{"compound": "brannerite-type ZnV2O6", "space_group": "C2/m", "system": "point defect F_O, 4i position, fractional coordinates 0.35, 0, 0.89", "method": "r2SCAN with HSE06 band edges", "transition level above valence band (+1/0) [eV]": 2.37, "transition level below conduction band (+1/0) [eV]": 1.44}
{"compound": "SrVO2(SeO3)F", "space_group": "Pbca", "system": "S on F's site", "method": "r2SCAN with HSE06 band edges", "remark": "further charges may be stable", "zero phonon line (hole capture at charge -1) [eV]": 2.28, "relaxation energy (hole capture at charge -1) [eV]": 0.95, "mean phonon energy (hole capture at charge -1) [meV]": 51, "classical barrier to nonradiative capture (hole capture at charge -1) [eV]": 0.46, "emission peak if radiative (hole capture at charge -1) [eV]": 1.33, "emission width at 300 K (hole capture at charge -1) [eV]": 0.60}
{"compound": "BaxCa1−xMoO4 (x = 0.75)", "space_group": "I41/a", "system": "statistically disordered mixed crystal", "method": "hybrid DFT (HSE06)", "computed band gap [eV]": 5.38}
{"compound": "HgCdS2", "space_group": "Pna21", "system": "point defect Co_Cd", "method": "r2SCAN+rVV10 with HSE06 band edges", "unpaired electrons (charge +1)": 4, "unpaired electrons (charge 0)": 3}
{"compound": "ilmenite-type MgGeO3", "system": "point defect V_O^0, μ_O at the O-rich limit", "method": "DFT (r2SCAN)", "defect formation energy [eV]": 5.41}
{"compound": "HgCdTe2", "space_group": "Cm", "system": "(30-1) face, outermost layer HgCdTe2, subsurface HgCdTe2, from the bulk band edges", "method": "r2SCAN+rVV10", "electron affinity [eV]": 4.93}
{"compound": "Cd3BeSe4", "space_group": "P-43m", "system": "point defect F_Se, at the chemical potential limit most favorable to the defect", "method": "r2SCAN+rVV10 with HSE06 band edges", "formation energy with Fermi level at valence band top (charge +1) [eV]": 0.52, "formation energy with Fermi level at valence band top (charge 0) [eV]": 2.07, "formation energy with Fermi level at valence band top (charge -1) [eV]": 3.00}
{"compound": "low quartz (SiO2)", "system": "nearest-neighbor Mg_Si–C_Si pair", "method": "hybrid DFT (HSE06)", "remark": "the host may rearrange around C_Si–Mg_Si(+1); C_Si–Mg_Si can rearrange into a lower defect", "transition level above valence band (+1/0) [eV]": 1.23, "transition level below conduction band (+1/0) [eV]": 6.56}